Computed values

With r2SCAN meta-GGA, we obtain for orthorhombic PN2H (P2_12_12_1) an average frequency weighted by the P partial VDOS of 592 1/cm, an average frequency weighted by the N partial VDOS of 674 1/cm and an average frequency weighted by the H partial VDOS of 1654 1/cm.
Calculations on Tl2Nb6VCl18 (R-3) with r2SCAN+U yield an average frequency weighted by the Tl partial VDOS of 30 1/cm, an average frequency weighted by the Nb partial VDOS of 213 1/cm, an average frequency weighted by the V partial VDOS of 172 1/cm and an average frequency weighted by the Cl partial VDOS of 199 1/cm.